Computed values

When an ordered monolayer of the aminosilane C12H29NSi (O-H* + R-SiMe2(NMe2) → O-SiMe2R* + HNMe2, R = octyl) on hydroxylated rutile SnO2(110), with 4.7 terminal OH and 4.7 bridging OH per nm² (3.11 molecules per nm², 2 per cell) is calculated with rev-vdW-DF2 (remark: this kind of calculation missed its lab check; sensitive to the slab's thickness; such changes were mostly too negative), the Φ_coated − Φ_uncoated (step in E_vac at zero band bending) is -0.39 eV. When an ordered monolayer of the thiol C6HF5S (R-SH → RS* + H*, R = pentafluorophenyl, H* on a surface anion) on clean (10-10) facet of AlN (2.59 molecules per nm², 2 per cell) is calculated with BEEF-vdW on rev-vdW-DF2 geometries (remark: this kind of calculation missed its lab check; such changes were mostly too negative), the Φ_coated − Φ_uncoated (step in E_vac at zero band bending) is 0.55 eV. When an ordered monolayer of the sulfonic acid C4H10O3S (R-SO3H → RSO3* + H*, R = butyl, H* on a surface anion) on clean (110) facet of RuO2 (2.55 molecules per nm², 1 per cell) is calculated with rev-vdW-DF2 (remark: this kind of calculation missed its lab check; r2SCAN+rVV10's magnetism here may be an artefact; such changes were mostly too negative; without spin, though the layer may be magnetic), the work function change upon coating is -0.28 eV. We ran r2SCAN+rVV10 on rev-vdW-DF2 geometries on an ordered monolayer of the phosphonic acid C8H19O3P (R-PO(OH)2 → RPO3* + H2, R = octyl) on clean rhodium (111) surface (4.6 molecules per nm², 2 per cell) (remark: this kind of calculation missed its lab check; such changes were mostly too negative) and found that its work function change upon coating is -0.95 eV.